First-principles data

compound, space group, theory, "orientationally averaged electronic relative permittivity εr,∞", "n_avg (long-wavelength limit, mean over directions)"
AlGa3S4Te2, Cm, DFT (PBEsol), 6.638, 2.576